Simulation summary

RuCuAc2O6 in I4/m, No. 87
functional: r2SCAN+U
sizes of spin moments (with spin-orbit coupling, Cu): 0.59 μB
sizes of spin moments (with spin-orbit coupling, Ru): 1.20 μB

UAc2TlS6 in R3, No. 146
functional: r2SCAN+rVV10
sizes of spin moments (with spin-orbit coupling, U): 1.10 μB

Fe2NiI8 in C2/m, No. 12
functional: r2SCAN+U+rVV10
sizes of spin moments (with spin-orbit coupling, Ni): 1.51 μB
sizes of spin moments (with spin-orbit coupling, Fe): 3.76 μB

PdPuP in P63/mmc, No. 194
functional: r2SCAN
sizes of spin moments (with spin-orbit coupling, Pu): 4.73 μB

PuBiY2O8 in Cmmm, No. 65
functional: r2SCAN
sizes of spin moments (with spin-orbit coupling, Pu): 1.18 μB

AcGeMoO6 in P312, No. 149
functional: r2SCAN+U
sizes of spin moments (with spin-orbit coupling, Mo): 0.56 μB

NbFe4Pt5 in P4/mmm
functional: r2SCAN
sizes of spin moments (with spin-orbit coupling, Fe): 3.30 μB

C16H12I2MnN8 in C2/c
functional: r2SCAN+rVV10
sizes of spin moments (with spin-orbit coupling, Mn): 4.23 μB
net spin moment (with spin-orbit coupling): 5.00 μB per formula unit

Ra4CmIr3O12 in C2/m, No. 12
functional: r2SCAN
sizes of spin moments (with spin-orbit coupling, Cm): 5.93 μB

W2TaAlO8 in P2/c, No. 13
functional: r2SCAN+U
sizes of spin moments (with spin-orbit coupling, W): 0.87 μB

PdCoTeO6 in P-31c, No. 163
functional: r2SCAN+U
sizes of spin moments (with spin-orbit coupling, Co): 2.65 μB

NpUAc2N6 in Fm-3m, No. 225
functional: r2SCAN
sizes of spin moments (with spin-orbit coupling, Np): 1.03 μB
net spin moment (with spin-orbit coupling): 0.95 μB per formula unit

FeHf in Pm-3m, No. 221
functional: r2SCAN
sizes of spin moments (with spin-orbit coupling, Fe): 0.90 μB

Sc4CoIr in C2/c
functional: r2SCAN
sizes of spin moments (with spin-orbit coupling, Sc): 0.15 μB
sizes of spin moments (with spin-orbit coupling, Co): 0.48 μB

NpHgK2O6 in C2/m, No. 12
functional: r2SCAN
sizes of spin moments (with spin-orbit coupling, Hg): 0.00 μB
net spin moment (with spin-orbit coupling): 0.00 μB per formula unit

UK2S3 in C2/m, No. 12
functional: r2SCAN+rVV10
sizes of spin moments (with spin-orbit coupling, U): 1.81 μB
net spin moment (with spin-orbit coupling): 1.88 μB per formula unit

NbTiSb in I4/mmm, No. 139
functional: r2SCAN
sizes of spin moments (with spin-orbit coupling, Ti): 0.60 μB

NaCeSn in P63/mmc
functional: r2SCAN
sizes of spin moments (with spin-orbit coupling, Ce): 1.02 μB

AmBiCaSrO6 in P-1, No. 2
functional: r2SCAN
sizes of spin moments (with spin-orbit coupling, Am): 3.90 μB

PtNi2Co in P4/mmm, No. 123
functional: r2SCAN
sizes of spin moments (with spin-orbit coupling, Co): 2.11 μB
sizes of spin moments (with spin-orbit coupling, Ni): 0.90 μB
sizes of spin moments (with spin-orbit coupling, Pt): 0.40 μB
net spin moment (with spin-orbit coupling): 4.06 μB per formula unit

CrCsI3 in Pbcn, No. 60
functional: r2SCAN+U+rVV10
sizes of spin moments (with spin-orbit coupling, Cr): 3.73 μB

FeSbF4 in C2/m, No. 12
functional: r2SCAN+U
sizes of spin moments (with spin-orbit coupling, Fe): 3.34 μB

NaCu2AcF8 in I422
functional: r2SCAN
sizes of spin moments (with spin-orbit coupling, Cu): 0.76 μB

Np2CdCs2S6 in C2/m, No. 12
functional: r2SCAN+rVV10
sizes of spin moments (with spin-orbit coupling, Np): 2.77 μB